Computed values

## monoclinic ordered Cs0.5Rb0.5GaS2 (space group C2)
SevenNet-0+D3(BJ) (machine-learned potential) results
lowest optical phonon at the zone centre (negative if imaginary): 37.58 cm⁻¹

## VW3Si8 (space group Immm)
SevenNet-0 (machine-learned potential) results
lowest optical phonon at the zone centre (negative if imaginary): 87.75 cm⁻¹

## monoclinic GeSSe5Sn2 (space group Cm)
PET-OMat-S+D3(BJ) (machine-learned potential) results
lowest optical phonon at the zone centre (negative if imaginary): 52.11 cm⁻¹

## rhombohedral ordered PbS0.8Te0.2 (space group R-3m)
PET-OMat-S (machine-learned potential) results
lowest optical phonon at the zone centre (negative if imaginary): 19.09 cm⁻¹